Computed values

With r²SCAN, we obtain for As2MgNi7 [#139] a CIELAB lightness of 82, a redness (a*) of -1, a b* value of 8 and a metric chroma C*ab of 8.